Simulation summary

Calculations on a surface Mo atom (bonded to H and 10 Mo, and to B of the adsorbate; level with the adsorbate-free surface's top heavy atom; one of 3 alike) beside intact adsorbed BH3 on clean Mo(110) surface (surface coverage 0.89 nm⁻²) with RPBE ΔSCF on r2SCAN+rVV10 geometries (remark: its lab check passed, but had no case like this) yield a core-level Mo 3d5/2 binding energy (from the Fermi level, calibrated to one measured line) of 227.74 eV and a core-level Mo 3d5/2 binding-energy shift (relative to the substrate's own line) of -0.16 eV.